Simulation summary

Formula, Space group, Functional, Remark, E_pzc from RPBE [V], Areal double-layer capacitance C_dl from DFT-RPBE [μF/cm²]
Ru2In3, I4/mmm, RPBE, on (001), -1.68, 18.1
MnCo, P4/mmm, RPBE, on (001), -1.17, 20.4
Pd2Cd3, Immm, RPBE, on (001), -1.46, 18.8
LiLu2Te4, R-3m, RPBE, on (0001), 1.13, 12.7
CuTe, P-3m1, RPBE, on (0001), 0.21, 12.7
BiPdTe, P213, RPBE, on (100), -0.44, 16.0
PtTe2, P-3m1, RPBE, on (0001), -0.50, 15.1
PbLu6Bi9Te24, R3m, RPBE, on (0001), 0.93, 10.6
Bi7Mg5Te16, R3m, RPBE, on (0001), 0.53, 13.3
LiSc2Te4, R-3m, RPBE, on (0001), 0.99, 13.1
Au6AlSe2, C2, RPBE, on (001), 0.74, 13.5
AgGa2Te4, R-3m, RPBE, on (0001), -0.62, 10.1